Calculated properties

NiSbAs (Pmn2₁), neutral Ni on the As site, 24-atom cell, from the pure elements by GGA-PBEsol => ΔE_f 1.58 eV
TiNbIr2Co2 (Amm2) by GGA-PBEsol => DOS near E_F (about ±0.4 eV) 0.717 states/eV per atom, ΔE_mix vs. P63/mmc NbIrCo and P63/mmc TiIrCo -4.729 meV atom⁻¹
Ir₃PtGa₄ intermetallic (P4/mmm), (110)-oriented surface, 8.2 Å film by GGA-PBEsol => theoretical bandgap energy 0.00 eV
Li₂TeF₆ (P-31m), (11-20)-oriented surface, 10.1 Å film by GGA-PBEsol => electron affinity χ 3.07 eV
V₆SnGe (vanadium tin germanide) (Pm-3), neutral vacancy on the Sn sublattice, 32-atom cell, from the pure elements by LDA (remark: doubtful: it includes the strain energy of another functional's geometry) => ΔE_f 4.51 eV
V3Mo5N8 (P-3m1), Cl substituting for N (next to 3 Mo and 3 V), 1 in 16 by LDA (remark: doubtful: it includes the strain energy of another functional's geometry) => energy of substitution 3.47 eV
Al₅InP₂As₄ (Pm), Cd on the In site, 1 in 4 by HSE => theoretical occupied-unoccupied gap 0.000 eV
Zn₂HgSSe₂ (Cm) by PET-MAD-S 1.6 (machine-learned potential) => isotropic shear modulus μ (Hill approximation) 24.28 GPa, E_VRH 64.11 GPa, Poisson's ratio (Hill) 0.320, polycrystalline longitudinal elastic wave velocity v_l 3.877 km/s, polycrystalline shear wave velocity 1.995 km/s, elastic-constant Debye temperature T_D 231.7 K
VRu₃Si₂ (vanadium ruthenium silicide) (P4/mmm), (110)-oriented surface, 8.2 Å film by r²SCAN (remark: doubtful: it includes the strain energy of another functional's geometry) => surface energy σ 2.02 J/m²
Cu2ZnSnSe4 (I-42m), Zr substituting for Sn, 1 in 5 by GGA-PBEsol => energy of substitution -1.76 eV
Mg₂AgGaS₄ (magnesium silver gallium sulfide) (I-42m), Cl on the S site, 1 in 16 by r²SCAN => lattice constant a 5.723 Å, unit cell dimension c 10.96 Å, average distance from the impurity site to the 4 nearest atoms 2.683 Å, ΔV_atom/V_atom 1.724 %
PdSe₆I₂ (P-1) by r2SCAN+D3(BJ) => orientationally averaged effective hole mass (harmonic average) 1.067 m0
V₂GaC (vanadium gallium carbide) (P6₃/mmc), Y on the vanadium site, 6.25% Y by MVS => DOS near E_F (about ±0.4 eV) 0.528 states/eV per atom
Mg6LaCu2 (P4/mmm), neutral Mg vacancy (site 3 of 3), 72-atom cell by r²SCAN => max. displacement of host atoms 0.145 Å
InAlS3 (Cmc21), sheet, 1 layer by HSE06+D3 => theoretical E_g (direct) 3.359 eV
Ca₄AuSnN₂ (calcium gold tin nitride) (Amm2), (010)-oriented surface, 5.2 Å film by HSEsol => DOS near E_F (about ±0.2 eV) 0.204 states/eV per atom